We ran PET-MAD-S 1.6 (machine-learned potential) on AgAlSTe [I2<sub>1</sub>2<sub>1</sub>2<sub>1</sub>, No. 24] and found that its formation energy from the elements is -0.66 eV/atom.

When RbLiHgSe<sub>2</sub> [I-4m2, No. 119] is calculated with GGA-PBEsol, the electron effective mass m* is 0.11 mₑ.

We ran OFR2 on TaRh<sub>2</sub>Cu [P4/mmm, No. 123] (remark: doubtful: it includes the strain energy of another functional's geometry) and found that its formation energy from the elements is -0.45 eV/atom.

We ran M06-SX on ScZr2Al [I-4m2] and found that its near-Fermi-level density of states (DOS, window half-width ≈ 0.2 eV) is 0.479 states/eV per atom and its mean Fermi velocity ⟨v<sub>F</sub>⟩ is 2.855 10⁵ m/s.